Calculated properties

3R β-CuCNS was studied in LDA, where its reciprocal of the direction-averaged inverse hole effective mass equals 0.689 m_0.

Within PBEsol, orthorhombic IrGe (Pnma, No. 62) is found to have a density of electronic states g(E) within roughly 0.4 eV on either side of the Fermi level of 0.530 states/eV per atom.

monoclinic Ni₂IrCoV₂Si₆ (Pc, No. 7) (periodic 2/2 multilayer) was studied in PBE0, where its theoretical energy band gap equals 1.24 eV.

tetragonal AgTa₃ (P4/mmm, No. 123) was studied in HSE06, where its theoretical energy band gap equals 0.00 eV.

Within r2SCAN+D3(BJ), ZrTiSe4 (C2/m) is found to have a heat of formation of -1.42 eV per atom.

Within r2SCAN, monoclinic ScYC₃N₆ (Cm, No. 8) (periodic 1/1 multilayer) is found to have a heat of formation of -0.93 eV per atom.

Within r2SCAN, LiNbO3-type TiMgO₃ (remark: doubtful) is found to have an effective mass of electrons of 1.87 m_0.

orthorhombic ordered TiI₂.₅Br₀.₅ (Amm2, No. 38) was studied in rev-vdW-DF2, where its heat of formation equals -1.21 eV per atom.

tetragonal Cu₃Pd₄Mn (P4/mmm, No. 123) was studied in PBEsol, where its a equals 4.224 Å, its lattice constant c equals 5.957 Å, its ρ_calc equals 10.48 g/cm^3, its mean nearest-neighbor separation equals 2.580 Å and its average nearest-neighbor distance around Pd (CN = 8) equals 2.585 Å.

Sc6In2CN (P4/mmm) (1 + 1 superlattice) was studied in r2SCAN, where its density of electronic states g(E) within roughly 0.4 eV on either side of the Fermi level equals 0.361 states/eV per atom.

Hf2Zr2FeCoNi2 (Amm2) (1 + 1 superlattice) was studied in PBEsol, where its density of electronic states g(E) within roughly 0.4 eV on either side of the Fermi level equals 0.857 states/eV per atom.

Sc2AsSb (R-3m) was studied in r2SCAN, where its heat of formation equals -1.35 eV per atom.

tetragonal GaInZnCu₄Mn (P4/mmm, No. 123) (periodic 1/1 multilayer) was studied in MACE-MPA-0 (machine-learned potential) (remark: doubtful: it relaxed to a cell whose proportions differ from the given one's by over 8%), where its heat of formation equals -0.02 eV per atom.

Sn4SSeTe2 (R-3m) was studied in PET-MAD-S 1.6 (machine-learned potential), where its bulk modulus K equals 44 GPa.

cubic AuBa₂As (Fm-3m, No. 225) was studied in PBEsol, where its heat of formation equals -0.93 eV per atom.

Within r2SCAN, HfZrTi2N4 (P2/m) is found to have an average nearest-neighbor distance around Ti (CN = 6) of 2.173 Å.